Computed values

Crystal & System & Method & Remark & Barrier along the proposed path, relative to the separately adsorbed reactants [eV] \\
\hline
AlH3Cl* + Cu* → AlH2Cl* + CuH* on η2-CuAl(001) (axes b < c < a) with mixed Al/Cu termination & - & rev-vdW-DF2 & this method missed its lab check; no saddle was found on the path & 0.43 \\
reaction dmap* + HCOOH* → Hdmap* + HCOO* on Cu(111) & Hdmap: 1-dimethylamino-2-propanol, dmap: 1-dimethylamino-2-propoxide & optB88-vdW//rev-vdW-DF2 & the same calculation in rev-vdW-DF2 missed its lab check; no saddle, as the path falls straight to the products; the top lies below the separated reactants or products & -0.01 \\
reaction of adsorbed MoBr2 with adsorbed H to form adsorbed MoBr and adsorbed HBr on the Si-terminated (110) facet of Mo5Si3 & - & r²SCAN+rVV10//rev-vdW-DF2 & the same calculation in rev-vdW-DF2 missed its lab check; no saddle, and the path may rise further; the top lies below the separated reactants or products & 2.64 \\